Simulation summary

With r²SCAN+rVV10, we obtain for barium bromide iodide (space group Pnma, No. 62) a formation energy of -2.37 eV/atom.